Within r²SCAN, hexagonal La8IrIn3 (No. 186) is found to have a DOS(E_F) of 0.38 per eV per atom.

Within r²SCAN, TlSr(CO3)2 (C2/c) is found to have a DOS(E_F) of 0.11 per eV per atom.